- MoHfP2(010) slab (space group #44), 5.1-Å-thick slab: DFT-PBE density of states within about 0.2 eV of the Fermi level 0.715 states/eV per atom
- Sn, (001)-oriented film, approximately 9 Å thick, with Si on the outermost Sn sites: DFT (LDA) density of states within about 0.2 eV of the Fermi level 0.471 states/eV per atom
- PdNiGe2 (space group Pmc21): optB88-vdW density of states within about 0.2 eV of the Fermi level 0.314 states/eV per atom
- ReTa(100) slab (space group #65), 6.3-Å-thick slab: r²SCAN+SOC density of states within about 0.2 eV of the Fermi level 0.725 states/eV per atom
- PtZrSi2(100) slab (space group #31), 4.1-Å-thick slab: DFT-PBEsol density of states within about 0.2 eV of the Fermi level 0.475 states/eV per atom
- NbTaSi2 (space group Amm2), (010) surface, 6.5 Å film: DFT-PBE density of states within about 0.2 eV of the Fermi level 0.530 states/eV per atom
- ordered Hf0.5Ti0.5N(010) slab (space group #59), 8.8-Å-thick slab: DFT-PBE density of states within about 0.2 eV of the Fermi level 0.445 states/eV per atom
- fluorite-type TiH2(111) slab, 23.0-Å-thick slab: DFT-r2SCAN density of states within about 0.2 eV of the Fermi level 0.596 states/eV per atom
- GaCuPtAs(11-20) slab (space group #156), 3.8-Å-thick slab: DFT-PBEsol density of states within about 0.2 eV of the Fermi level 0.540 states/eV per atom
- Zr2HfN3 (space group #139): DFT-r2SCAN density of states within about 0.2 eV of the Fermi level 0.306 states/eV per atom
- Ru2P(111) slab (space group #225), 15.8-Å-thick slab: vdW-DF density of states within about 0.2 eV of the Fermi level 1.252 states/eV per atom
- Hf2Si(101) slab (space group #140), 14.0-Å-thick slab: DFT-PBEsol density of states within about 0.2 eV of the Fermi level 0.568 states/eV per atom
- Al4TaTi(010) slab (space group #38), 3.9-Å-thick slab: DFT-PBE density of states within about 0.2 eV of the Fermi level 0.694 states/eV per atom
- MoNbSe4 (space group #51), two-dimensional structure, 4-layer: DFT (LDA) (remark: doubtful: the cell may not be fully relaxed) density of states within about 0.2 eV of the Fermi level 0.642 states/eV per atom
- WMoC (space group P21212), (001) surface, 12.0 Å film: DFT-PBEsol density of states within about 0.2 eV of the Fermi level 0.582 states/eV per atom
- CoPtNi (space group Imm2), (010) surface, 8.9 Å film: optB88-vdW density of states within about 0.2 eV of the Fermi level 1.289 states/eV per atom, spin polarisation near the Fermi level -64.24 %, largest spin moment on one atom 1.915 μB
- B2 CoGa(110) slab, 8.2-Å-thick slab: DFT-PBE density of states within about 0.2 eV of the Fermi level 0.814 states/eV per atom
- CoAgAl2 (space group P4/mmm), (110) surface, 6.0 Å film: DFT (LDA) density of states within about 0.2 eV of the Fermi level 0.774 states/eV per atom, spin polarisation near the Fermi level -10.61 %, largest spin moment on one atom 0.197 μB
- Pd2CoTi3Ge3(010) slab (space group #38), 11.5-Å-thick slab: DFT-r2SCAN density of states within about 0.2 eV of the Fermi level 0.649 states/eV per atom
- B1 HfC(110) slab, 4.9-Å-thick slab: DFT-r2SCAN density of states within about 0.2 eV of the Fermi level 0.419 states/eV per atom
- Ti2AlC MAX phase (space group P63/mmc), (11-20) surface, 4.6 Å film: optB88-vdW density of states within about 0.2 eV of the Fermi level 0.833 states/eV per atom
- NiAs-type BiNi(10-10) slab, 7.1-Å-thick slab: DFT-PBEsol density of states within about 0.2 eV of the Fermi level 0.926 states/eV per atom
- Fe2Ni2AsP (space group R-3m), (11-20) surface, 7.4 Å film: DFT-PBEsol density of states within about 0.2 eV of the Fermi level 0.670 states/eV per atom, spin polarisation near the Fermi level -36.22 %, largest spin moment on one atom 2.290 μB
- SnTiS2Se2 (space group #10), two-dimensional structure, thickness 1 layer: DFT (LDA) density of states within about 0.2 eV of the Fermi level 0.177 states/eV per atom
- Nb3CN2(11-20) slab (space group #187), 4.5-Å-thick slab: r²SCAN+D3(BJ) density of states within about 0.2 eV of the Fermi level 0.779 states/eV per atom
- MoZrTe8(100) slab (space group #89), 19.4-Å-thick slab: DFT-PBEsol density of states within about 0.2 eV of the Fermi level 0.577 states/eV per atom
- ordered Hf0.5Zr0.5N(11-20) slab (space group #187), 4.7-Å-thick slab: DFT-PBEsol density of states within about 0.2 eV of the Fermi level 0.654 states/eV per atom
- Ru2TaTi(110) slab (space group #123), 6.5-Å-thick slab: DFT-PBE (remark: doubtful) density of states within about 0.2 eV of the Fermi level 0.780 states/eV per atom
- Pt2Ge3(100) slab (space group #62), 8.2-Å-thick slab: PW91 density of states within about 0.2 eV of the Fermi level 0.584 states/eV per atom
- CoTe2 (space group P-3m1), sheet, 2 layers: DFT (LDA) density of states within about 0.2 eV of the Fermi level 0.607 states/eV per atom
- FeMnP2(010) slab (space group #31), 5.2-Å-thick slab: DFT-PBEsol density of states within about 0.2 eV of the Fermi level 0.910 states/eV per atom, spin polarisation near the Fermi level -34.64 %, largest spin moment on one atom 2.158 μB
- Mo3TaN4(10-10) slab (space group #164), 7.4-Å-thick slab: DFT-PBEsol density of states within about 0.2 eV of the Fermi level 0.566 states/eV per atom